First-principles data

r2SCAN+rVV10 gives Hf0.5Zr0.5O2:Ce (Pca2₁, Ce on 6.25% of cation sites) (clamped to the polar phase's (001) plane at -2% biaxial strain, in its own lowest orientation, one quasi-random Hf15Zr15Ce2O64 cell) a mean Bader charge of Ce of 2.41 e, a mean Bader charge of Hf of 2.73 e, a mean Bader charge of Zr of 2.69 e and a mean Bader charge of O of -1.34 e. r2SCAN+rVV10 gives antipolar Pbca-ZrO2 with 12.5% of the host cations replaced by cerium (stress-free, one quasi-random Zr28Ce4O64 cell) a mean Bader charge of Ce of 2.41 e, a mean Bader charge of Zr of 2.69 e and a mean Bader charge of O of -1.33 e. r2SCAN+rVV10 predicts that antipolar orthorhombic (Pbca) HfO2 with Ce on 6.25% of the cation sites, with the dopants filling adjacent cation planes in turn, normal to the polar phase's c axis (stress-free, Hf30Ce2O64 cell) has a mean Bader charge of Ce of 2.41 e, a mean Bader charge of Hf of 2.73 e and a mean Bader charge of O of -1.36 e. r2SCAN+rVV10 gives Ce-doped tetragonal ZrO2 (P42/nmc) with 6.25% of the cation sites substituted (clamped to the polar phase's (111) plane at +2% biaxial strain, in its own lowest orientation, one quasi-random Zr30Ce2O64 cell) (remark: the tetragonal cell is distorted, and is tetragonal only on average) a mean Bader charge of Ce of 2.42 e, a mean Bader charge of Zr of 2.69 e and a mean Bader charge of O of -1.34 e. r2SCAN+rVV10 predicts that Ce-doped tetragonal ZrO2 (P42/nmc) with 12.5% of the cation sites substituted (clamped to the polar phase's (001) plane at 0% biaxial strain, in its own lowest orientation, one quasi-random Zr28Ce4O64 cell) has a mean Bader charge of Ce of 2.41 e, a mean Bader charge of Zr of 2.69 e and a mean Bader charge of O of -1.33 e. r2SCAN+rVV10 predicts that antipolar Pbca-ZrO2 with 37.5% of the host cations replaced by cerium (stress-free, one quasi-random Zr20Ce12O64 cell) (remark: the antipolar phase is strongly distorted) has a mean Bader charge of Ce of 2.41 e, a mean Bader charge of Zr of 2.69 e and a mean Bader charge of O of -1.29 e.